Computed values

| compound | symmetry | functional | remark | energy relative to the P2/m phase [meV per atom] |
|---|---|---|---|---|
| LiAu | R-3m, #166 | SCAN | doubtful: it includes the strain energy of another functional's geometry | 98.33 |
| BiSb | P63mc | RPBE | doubtful: it includes the strain energy of another functional's geometry | 78.33 |
| cubic perovskite LaScO3 | Pm-3m, #221 | DFT-r2SCAN | doubtful: it includes the strain energy of another functional's geometry | -21.00 |